DFT (r2SCAN) run on Cu₂GaBS₄ (I-4), 300 K finished: lattice contribution to the thermal conductivity along a within one grain of size 100 nm = 3.4 W/(m·K), phonon thermal conductivity in the b direction inside one 100 nm grain = 3.4 W/(m·K), c-axis κph within one 100 nm crystallite = 3.2 W/(m·K)
DFT (r2SCAN) run on CaZnOS (Cmc21), at 600 K finished: lattice contribution to the thermal conductivity along a within one grain of size 100 nm = 3.0 W/(m·K), phonon thermal conductivity in the b direction inside one 100 nm grain = 1.9 W/(m·K), c-axis κph within one 100 nm crystallite = 2.3 W/(m·K)
r2SCAN+U run on LuWO₄ (P2/c), 600 K finished: lattice contribution to the thermal conductivity along a within one grain of size 100 nm = 3.1 W/(m·K), phonon thermal conductivity in the b direction inside one 100 nm grain = 2.1 W/(m·K), c-axis κph within one 100 nm crystallite = 3.1 W/(m·K)
DFT (r2SCAN) run on orthorhombic Sr₂Si, 300 K finished: lattice contribution to the thermal conductivity along a within one grain of size 100 nm = 1.1 W/(m·K), phonon thermal conductivity in the b direction inside one 100 nm grain = 1.3 W/(m·K), c-axis κph within one 100 nm crystallite = 1.2 W/(m·K)
r2SCAN+rVV10 run on Rb₂MnP₂S₆ (P2₁/c), 300 K finished: lattice contribution to the thermal conductivity along a within one grain of size 100 nm = 0.97 W/(m·K), phonon thermal conductivity in the b direction inside one 100 nm grain = 0.38 W/(m·K), c-axis κph within one 100 nm crystallite = 0.56 W/(m·K)
r2SCAN+rVV10 run on Rb₂LuScS₄ (P-3m1), 300 K finished: lattice contribution to the thermal conductivity along a within one grain of size 100 nm = 3.8 W/(m·K), phonon thermal conductivity in the b direction inside one 100 nm grain = 3.8 W/(m·K), c-axis κph within one 100 nm crystallite = 1.3 W/(m·K)
DFT (r2SCAN) run on α-AgSbS2 (C2/c), at 300 K finished: lattice contribution to the thermal conductivity along a within one grain of size 100 nm = 0.69 W/(m·K), phonon thermal conductivity in the b direction inside one 100 nm grain = 0.47 W/(m·K), c-axis κph within one 100 nm crystallite = 0.68 W/(m·K)
DFT (r2SCAN) run on Na₃Sr₂TaO₆ (C2/m), 600 K finished: lattice contribution to the thermal conductivity along a within one grain of size 100 nm = 2.2 W/(m·K), phonon thermal conductivity in the b direction inside one 100 nm grain = 1.8 W/(m·K), c-axis κph within one 100 nm crystallite = 1.6 W/(m·K)
r2SCAN+rVV10 run on AgIn4AlSe8 (P-42m), at 600 K finished: lattice contribution to the thermal conductivity along a within one grain of size 100 nm = 0.79 W/(m·K), phonon thermal conductivity in the b direction inside one 100 nm grain = 0.79 W/(m·K), c-axis κph within one 100 nm crystallite = 0.33 W/(m·K)
DFT (r2SCAN) run on Li₂GeF₆ (P4₂/mnm), 300 K finished: lattice contribution to the thermal conductivity along a within one grain of size 100 nm = 3.5 W/(m·K), phonon thermal conductivity in the b direction inside one 100 nm grain = 3.5 W/(m·K), c-axis κph within one 100 nm crystallite = 2.4 W/(m·K)
DFT (r2SCAN) run on Cu₃(AsO₄)₂ (P-1), 600 K finished: lattice contribution to the thermal conductivity along a within one grain of size 100 nm = 3.2 W/(m·K), phonon thermal conductivity in the b direction inside one 100 nm grain = 1.7 W/(m·K), c-axis κph within one 100 nm crystallite = 2.9 W/(m·K)
r2SCAN+rVV10 run on GeSe (R-3m), at 300 K finished: lattice contribution to the thermal conductivity along a within one grain of size 100 nm = 5.7 W/(m·K), phonon thermal conductivity in the b direction inside one 100 nm grain = 5.7 W/(m·K), c-axis κph within one 100 nm crystallite = 0.50 W/(m·K)
r2SCAN+U run on CrSb3(PO4)6 (R3), at 300 K finished: lattice contribution to the thermal conductivity along a within one grain of size 100 nm = 1.6 W/(m·K), phonon thermal conductivity in the b direction inside one 100 nm grain = 1.6 W/(m·K), c-axis κph within one 100 nm crystallite = 1.7 W/(m·K)
DFT (r2SCAN) run on NaScS₂ (R-3m), 300 K finished: lattice contribution to the thermal conductivity along a within one grain of size 100 nm = 6.7 W/(m·K), phonon thermal conductivity in the b direction inside one 100 nm grain = 6.7 W/(m·K), c-axis κph within one 100 nm crystallite = 2.3 W/(m·K)
r2SCAN+U run on NiSn(BO₃)₂ (R-3), 600 K finished: lattice contribution to the thermal conductivity along a within one grain of size 100 nm = 6.3 W/(m·K), phonon thermal conductivity in the b direction inside one 100 nm grain = 6.3 W/(m·K), c-axis κph within one 100 nm crystallite = 4.5 W/(m·K)
DFT (r2SCAN) run on SrCu₂O₃ (Cmmm), 300 K finished: lattice contribution to the thermal conductivity along a within one grain of size 100 nm = 8.8 W/(m·K), phonon thermal conductivity in the b direction inside one 100 nm grain = 5.3 W/(m·K), c-axis κph within one 100 nm crystallite = 3.1 W/(m·K)
r2SCAN+U run on CoFeGe₂O₆ (C2/c), 600 K finished: lattice contribution to the thermal conductivity along a within one grain of size 100 nm = 2.9 W/(m·K), phonon thermal conductivity in the b direction inside one 100 nm grain = 2.6 W/(m·K), c-axis κph within one 100 nm crystallite = 4.0 W/(m·K)
DFT (r2SCAN) run on ScIn2AlO6 (R3), at 300 K finished: lattice contribution to the thermal conductivity along a within one grain of size 100 nm = 5.5 W/(m·K), phonon thermal conductivity in the b direction inside one 100 nm grain = 5.5 W/(m·K), c-axis κph within one 100 nm crystallite = 5.8 W/(m·K)
r2SCAN+rVV10 run on Cr2SeS3 (P3m1), at 600 K finished: lattice contribution to the thermal conductivity along a within one grain of size 100 nm = 17 W/(m·K), phonon thermal conductivity in the b direction inside one 100 nm grain = 17 W/(m·K), c-axis κph within one 100 nm crystallite = 0.33 W/(m·K)
r2SCAN+rVV10 run on Ni₂WSe₄ (I-42m), 300 K finished: lattice contribution to the thermal conductivity along a within one grain of size 100 nm = 3.6 W/(m·K), phonon thermal conductivity in the b direction inside one 100 nm grain = 3.6 W/(m·K), c-axis κph within one 100 nm crystallite = 0.58 W/(m·K)
DFT (r2SCAN) run on podlesnoite (BaCa₂(CO₃)₂F₂), 600 K finished: lattice contribution to the thermal conductivity along a within one grain of size 100 nm = 1.2 W/(m·K), phonon thermal conductivity in the b direction inside one 100 nm grain = 1.1 W/(m·K), c-axis κph within one 100 nm crystallite = 1.3 W/(m·K)
DFT (r2SCAN) run on Sr4GeN4 (P21/c), at 600 K finished: lattice contribution to the thermal conductivity along a within one grain of size 100 nm = 1.3 W/(m·K), phonon thermal conductivity in the b direction inside one 100 nm grain = 0.98 W/(m·K), c-axis κph within one 100 nm crystallite = 0.98 W/(m·K)
DFT (r2SCAN) run on La₆CrGe₂S₁₄ (P1), 300 K finished: lattice contribution to the thermal conductivity along a within one grain of size 100 nm = 1.1 W/(m·K), phonon thermal conductivity in the b direction inside one 100 nm grain = 0.95 W/(m·K), c-axis κph within one 100 nm crystallite = 0.95 W/(m·K)
r2SCAN+rVV10 run on IO₂F (P2₁2₁2₁), 300 K finished: lattice contribution to the thermal conductivity along a within one grain of size 100 nm = 1.3 W/(m·K), phonon thermal conductivity in the b direction inside one 100 nm grain = 1.9 W/(m·K), c-axis κph within one 100 nm crystallite = 1.8 W/(m·K)
DFT (r2SCAN) run on BaSnTeO₆ (P312), 300 K finished: lattice contribution to the thermal conductivity along a within one grain of size 100 nm = 5.8 W/(m·K), phonon thermal conductivity in the b direction inside one 100 nm grain = 5.8 W/(m·K), c-axis κph within one 100 nm crystallite = 2.6 W/(m·K)
DFT (r2SCAN) run on KSi (I4₁/acd), 300 K finished: lattice contribution to the thermal conductivity along a within one grain of size 100 nm = 0.62 W/(m·K), phonon thermal conductivity in the b direction inside one 100 nm grain = 0.62 W/(m·K), c-axis κph within one 100 nm crystallite = 0.55 W/(m·K)
DFT (r2SCAN) run on SrCaF₄ (P4/mmm), 300 K finished: lattice contribution to the thermal conductivity along a within one grain of size 100 nm = 4.7 W/(m·K), phonon thermal conductivity in the b direction inside one 100 nm grain = 4.7 W/(m·K), c-axis κph within one 100 nm crystallite = 3.6 W/(m·K)
DFT (r2SCAN) run on AuCrS₂ (R-3m), 600 K finished: lattice contribution to the thermal conductivity along a within one grain of size 100 nm = 6.4 W/(m·K), phonon thermal conductivity in the b direction inside one 100 nm grain = 6.4 W/(m·K), c-axis κph within one 100 nm crystallite = 5.9 W/(m·K)
DFT (r2SCAN) run on Ca2LaRuO6 (P-1), at 600 K finished: lattice contribution to the thermal conductivity along a within one grain of size 100 nm = 1.4 W/(m·K), phonon thermal conductivity in the b direction inside one 100 nm grain = 1.4 W/(m·K), c-axis κph within one 100 nm crystallite = 1.6 W/(m·K)
r2SCAN+rVV10 run on Fe₂TaTe₃ (P2₁/m), 300 K (remark: metallic, and in good metals electrons carry most of the heat; the lattice part leaves out scattering by electrons, so may be too high) finished: lattice contribution to the thermal conductivity along a within one grain of size 100 nm = 0.79 W/(m·K), phonon thermal conductivity in the b direction inside one 100 nm grain = 2.7 W/(m·K), c-axis κph within one 100 nm crystallite = 1.4 W/(m·K)
DFT (r2SCAN) run on MnScAlS₄ (Imma), 300 K finished: lattice contribution to the thermal conductivity along a within one grain of size 100 nm = 3.1 W/(m·K), phonon thermal conductivity in the b direction inside one 100 nm grain = 3.7 W/(m·K), c-axis κph within one 100 nm crystallite = 2.9 W/(m·K)
DFT (r2SCAN) run on double perovskite Ca₂InNbO₆, 600 K finished: lattice contribution to the thermal conductivity along a within one grain of size 100 nm = 2.3 W/(m·K), phonon thermal conductivity in the b direction inside one 100 nm grain = 2.2 W/(m·K), c-axis κph within one 100 nm crystallite = 2.3 W/(m·K)